Computed values

rev-vdW-DF2 gives SiH2I2 adsorbed on Si-terminated TaSi2(10-12) precovered with 3.9 N(CH3)2 per nm² (1.53 nm² cell) (remark: an adsorbed state may be short-lived; it may split as it lands) a I-Si bond length within the adsorbate of 2.45 Å and a Si-H bond length within the adsorbate of 1.49 Å.